Calculated properties

We ran r²SCAN on monoclinic ZrO2 (P21/c) with Ca on 3.12% of its metal sites, 1.56% of its O sites vacant as charge compensation and an extra 1.56% vacant without it (fully relaxed Zr31CaO62 supercell, one special quasi-random structure) (remark: not checked against measurements) and found that its energy referenced to the polar Pca21 structure is -37.9 meV per formula unit.

We ran LDA on Hf0.5Zr0.5O2 + 18.8 at.% Sb (cation basis), orthorhombic Pbca, antipolar, with 4.69% of O sites empty to balance the dopant charge (fully relaxed Hf13Zr13Sb6O61 supercell, one special quasi-random structure) (remark: not checked against measurements; the antipolar phase is strongly distorted) and found that its energy referenced to the polar Pca21 structure is 7.8 meV per formula unit.

When ZrO2 + 3.12 at.% Si (cation basis), orthorhombic Pbca, antipolar (fully relaxed Zr31SiO64 supercell, one special quasi-random structure) is calculated with r2SCAN+rVV10 (remark: not checked against measurements), the energy referenced to the polar Pca21 structure is -0.7 meV per formula unit.

When t-phase (P42/nmc) Hf0.5Zr0.5O2 with Al and Ti dopants on 12.5% and 6.25% of the cation sites and compensating vacancies on 3.12% of the O sublattice (fully relaxed Hf13Zr13Al4Ti2O62 supercell, one special quasi-random structure) is calculated with HSE06 on r2SCAN+rVV10 geometries (remark: the same calculation in r2SCAN+rVV10 missed its lab check; a more distorted form of the stress-free polar phase is lower), the energy referenced to the polar Pca21 structure is -44.0 meV per formula unit.

When monoclinic (P21/c) Hf0.5Zr0.5O2 with La on 6.25% of the cation sites and F on 3.12% of the anion sites (stress-free, one quasi-random Hf15Zr15La2O62F2 cell) is calculated with HSE06 on r2SCAN+rVV10 geometries (remark: not checked against measurements), the energy referenced to the polar Pca21 structure is -49.0 meV per formula unit.

When HfO2 + 3.12 at.% Pb (cation basis), orthorhombic Pbca, antipolar, with 1.56% of O sites empty to balance the dopant charge (fully relaxed Hf31PbO63 supercell, one special quasi-random structure) is calculated with r2SCAN+rVV10 (remark: not checked against measurements), the energy referenced to the polar Pca21 structure is -15.7 meV per formula unit.

When Zr:HfO2 in the monoclinic P21/c structure at 50% cation substitution, the dopants filling consecutive adjacent cation planes normal to the polar phase's c axis (relaxed lattice, Hf16Zr16O64 simulation cell) is calculated with GGA-PBEsol (remark: not checked against measurements), the energy referenced to the polar Pca21 structure is -56.6 meV per formula unit.

When monoclinic (P21/c) Hf0.5Zr0.5O2 with Te on 6.25% of the cation sites (stress-free, one quasi-random Hf15Zr15Te2O64 cell) is calculated with r2SCAN+rVV10 (remark: not checked against measurements), the energy referenced to the polar Pca21 structure is -38.7 meV per formula unit.